Computed values

Crystal, Symmetry, Theory, Rigidity modulus [GPa], Tensile modulus [GPa]
Ni5O7, C2/m, r2SCAN+U, 81, 205